Simulation summary

* BaAg2SbAs (space group I4mm), 1 + 1 superlattice: TM DOS near EF (about ±0.4 eV) 0.380 states/eV per atom
* tetragonal Ta8CuAuGa2 (space group P4212, No. 90), 2 + 2 superlattice: DFT (PBEsol) DOS near EF (about ±0.4 eV) 0.684 states/eV per atom
* tetragonal Mg2Cd2CoCu3 (space group P4/mmm, No. 123), 2 + 2 superlattice: DFT-LDA DOS near EF (about ±0.4 eV) 0.508 states/eV per atom, spin polarization ratio near the Fermi energy -19.30 %
* orthorhombic NdCo2In (space group Pmma, No. 51): GAM DOS near EF (about ±0.4 eV) 2.791 states/eV per atom, spin polarization ratio near the Fermi energy 38.98 %, largest atomic spin magnetic moment 3.354 μB
* rhombohedral TiSeS (space group R-3m, No. 166), 4 + 4 superlattice: rev-vdW-DF2 DOS near EF (about ±0.4 eV) 0.328 states/eV per atom
* tetragonal MnIrPt2 (space group P4/mmm, No. 123): DFT (PBEsol) (remark: not the ground state) DOS near EF (about ±0.4 eV) 0.886 states/eV per atom, spin polarization ratio near the Fermi energy 45.52 %, largest atomic spin magnetic moment 3.336 μB, magnetocrystalline anisotropy energy (positive for an easy axis) 1.125 meV per atom, magnetocrystalline anisotropy energy density (positive for an easy axis) 12.76 MJ/m³, orbital magnetic moment μL of the most magnetic species 0.110 μB
* trigonal Cu6InSn (space group P-3m1, No. 164), 2 + 2 superlattice: SCAN+rVV10 DOS near EF (about ±0.4 eV) 0.284 states/eV per atom
* hexagonal TiNiIn (space group P63/mmc, No. 194): rMS-RPBEl DOS near EF (about ±0.4 eV) 0.762 states/eV per atom